Calculated properties

Task: estimate the r²SCAN result for Mo3Si4 (I4/mmm).
Answer: shear modulus of elasticity 81 GPa and E-modulus 216 GPa

Q: What does r2SCAN+rVV10 give for Ti7Nb3Ga3Sb3 (P-62m) (remark: the magnetic order is undecided)?
A: The magnetic moment per atom is 0.00 μ_B/atom.

Task: estimate the HSE result for LaSeI (Pmmn).
Answer: calculated Eg^dir 3.46 eV

Task: estimate the r2SCAN+rVV10 result for ordered Mg0.8Cd0.2Se (Cmc2_1).
Answer: compression modulus 51 GPa